Calculated properties

C4H12N2NiO6S2 (P21/c)
functional: r2SCAN+rVV10
average self-force constant of N: 794 N/m
average self-force constant of H: 245 N/m
average self-force constant of Ni: 199 N/m
average self-force constant of C: 802 N/m
average self-force constant of O: 359 N/m
average self-force constant of S: 1163 N/m